DFT results

| Compound | System | Method | Remark | Result |
|---|---|---|---|---|
| vitreous TiSi2O6 | reaction Ti-O + H2O → Ti-OH + H-O of one molecule with one Ti-O bond, at one 1.75 Å bond picked for a low transition state, with the attacked Ti bonded to 4 O, and the leaving O to 2 Ti at an angle of 99° to the bond, in the product | r2SCAN+rVV10 | a learned potential made the glass; other bonds change too; the attacked bond doesn't fully break | r(Ti_attacked–O_leaving) 2.01 Å; distance from the molecule-derived O to the attacked Ti site 1.90 Å; separation of the migrating hydrogen from the molecule-derived oxygen 2.95 Å; distance d(O–H) between the leaving and transferred atoms 0.97 Å |
| vitreous SrTiO3 | reaction Ti-O + H2O → Ti-OH + H-O of one molecule with one Ti-O bond, at one 1.8 Å bond picked for a low transition state, with the attacked Ti bonded to 5 O, and the leaving O to 1 Ti and 3 Sr at angles of 94°, 105° and 156° to the bond, in the product | r2SCAN+rVV10 | a learned potential made the glass; other bonds change too; the molecule splits at another bond first; the attacked bond doesn't fully break | r(Ti_attacked–O_leaving) 2.17 Å; distance from the molecule-derived O to the attacked Ti site 2.06 Å; separation of the migrating hydrogen from the molecule-derived oxygen 2.73 Å; distance d(O–H) between the leaving and transferred atoms 0.99 Å |
| amorphous TiO2 | reaction Ti-O + NH3 → Ti-NH2 + H-O of one molecule with one Ti-O bond, at one 1.92 Å bond picked for a low transition state, with the attacked Ti bonded to 5 O, and the leaving O to 3 Ti at angles of 105° and 114° to the bond, in the product | r2SCAN+rVV10 | a learned potential made the glass; other bonds change too; the attacked bond doesn't fully break | r(Ti_attacked–O_leaving) 2.06 Å; distance from the molecule-derived N to the attacked Ti site 2.09 Å; separation of the migrating hydrogen from the molecule-derived nitrogen 2.45 Å; distance d(O–H) between the leaving and transferred atoms 1.02 Å |